Crystal; Space group; Case; Functional; Formation energy [eV]
PdSc4Ge3O14; R-3m; neutral O vacancy defect, at the O-rich extreme; r2SCAN meta-GGA; 2.46
TaNiPd2 intermetallic; I4/mmm; neutral Ni vacancy defect, at the Ni-rich extreme; r2SCAN meta-GGA; 1.42
VFePt2; Pmmn; neutral Fe vacancy, Fe-rich; r2SCAN meta-GGA; 1.95
copper nickel iron sulfide Cu2NiFeS4; P-42m; neutral Cu vacancy defect, at the Cu-rich extreme; r2SCAN meta-GGA; 1.35
magnesium zirconium nitride MgZrN2; I41/amd; neutral N vacancy defect, at the N-rich extreme; r2SCAN meta-GGA; 3.27
cesium rubidium silver phosphide Cs2Rb11Ag2P5; P63/mmc; neutral Ag vacancy defect, at the Ag-rich extreme; r2SCAN+rVV10; 1.21
potassium sodium copper phosphide KNa2Cu3P2; R-3m; neutral Cu vacancy defect, at the Cu-rich extreme; r2SCAN meta-GGA; 1.26
PbB4O7; Pmn21; neutral O vacancy, O-rich; r2SCAN meta-GGA; 6.18
yttrium iron germanide YFeGe2; P21/m; neutral Fe vacancy defect, at the Fe-rich extreme; r2SCAN meta-GGA; -0.16
Ca6Sb2Te3; C2/m; neutral Te vacancy defect, at the Te-rich extreme; r2SCAN+rVV10; 4.21
MgFeIr2 intermetallic; Fm-3m; neutral Ir vacancy defect, at the Ir-rich extreme; r2SCAN meta-GGA; 1.65
copper iron sulfide Cu3FeS4; I-42m; neutral S vacancy defect, at the S-rich extreme; r2SCAN+rVV10; 1.94
Ba5AcZn2Ta4O18; P2/m; neutral O vacancy defect, at the O-rich extreme; r2SCAN meta-GGA; 5.72
potassium indium molybdenum oxide K5InMo4O16; C2/c; neutral O vacancy defect, at the O-rich extreme; r2SCAN meta-GGA; 4.64
Mg11As4Se5; R-3m; neutral Se vacancy defect, at the Se-rich extreme; r2SCAN meta-GGA; 4.52
Ca6Zn2As2Se5; R-3m; neutral Se vacancy defect, at the Se-rich extreme; r2SCAN+rVV10; 5.18
AlGeTe; R-3m; neutral Te vacancy, Te-rich; r2SCAN+rVV10; 3.16
Ni(HCO2)2·2H2O; P21/c; neutral O vacancy defect, at the O-rich extreme; r2SCAN+U; 3.78
Ca3B2N4; R-3m; neutral N vacancy defect, at the N-rich extreme; r2SCAN meta-GGA; 4.31
BaSrHfNbO6; F-43m; neutral O vacancy defect, at the O-rich extreme; r2SCAN meta-GGA; 6.73
Li2BeO2; Pna21; neutral O vacancy, O-rich; r2SCAN meta-GGA; 7.47
lanthanum vanadium oxide La3V2O7; C2/m; neutral O vacancy defect, at the O-rich extreme; r2SCAN meta-GGA; 5.71
Ca2Ge3O8; C2/m; neutral O vacancy defect, at the O-rich extreme; r2SCAN meta-GGA; 4.59
Ca7Cd4Sb4Te5; R-3m; neutral Te vacancy defect, at the Te-rich extreme; r2SCAN+rVV10; 4.63